Calculations on Hf4Sb3AsBi4 (I4mm, no. 107) with revTPSS (remark: doubtful: it includes the strain energy of another functional's geometry) yield a ΔE_mix vs. P4/nmm HfAsBi and P4/nmm HfSbBi of 20.29 meV/atom.

With vdW-DF3-opt1, we obtain for SnGeSb2S5 (R3m) a DOS near EF (about ±0.2 eV) of 0.119 states/eV per atom.